DFT results

Formula & Space group & Theory & Bulk modulus B$_{0}$ [GPa] \\
\hline
Y$_{2}$RhGe & Amm2 & PET-OMAD-S (machine-learned potential) & 91 \\
RbBaSrO$_{6}$Br & R3m & PBEsol & 54 \\